r2SCAN run on lanthanum rhodium indium germanide (La7Rh5In6Ge3) (space group P-6) finished: N_5d(E_F) of La in states/(eV·La atom) = 0.68, N_4f(E_F) of La in states/(eV·La atom) = 0.091, N_4d(E_F) of Rh in states/(eV·Rh atom) = 0.67, N_5s(E_F) of In in states/(eV·In atom) = 0.027, N_5p(E_F) of In in states/(eV·In atom) = 0.61, N_4s(E_F) of Ge in states/(eV·Ge atom) = 0.039
r²SCAN+rVV10 run on rubidium potassium strontium hydride (RbKSrH4) (space group I4mm) finished: m_h* (ab plane) = 4.6 m_0, hole eff. mass (c direction) = 1.5 m_0
r2SCAN run on FInMo2O7 (space group P2/c) finished: effective electron mass in the c direction = 0.58 m_0, m_e*[100] = 1.3 m_0, conduction-band effective mass along b = 1.5 m_0
r2SCAN run on Li-Au-Al-Sn compound Li2Au4AlSn (space group R-3m) finished: average atomic basin volume of lithium from Bader analysis = 3.3 Å³, average atomic basin volume of gold from Bader analysis = 25.1 Å³, average atomic basin volume of aluminum from Bader analysis = 6.5 Å³, average atomic basin volume of tin from Bader analysis = 19.8 Å³